Computed values

| crystal | case | theory | result |
|---|---|---|---|
| gaseous NCl2Br | name: bromodichloroamine | ωB97M-V without VV10//ωB97X-D3(BJ) | permanent dipole moment 0.57 D; mean static electronic polarisability 9.47 Å³ |
| gaseous Zr(CH2SiMe3)(NMe2)3 | - | PBE0-D3(BJ) | dipole moment μ 2.12 D; energy of the highest-lying occupied molecular orbital -6.04 eV; calculated ε_LUMO − ε_HOMO 5.68 eV; vibrational zero-point energy 997.6 kJ/mol; S°(298 K) 710 J/(mol K); ω of the strongest IR band (harmonic) 2968 cm-1 |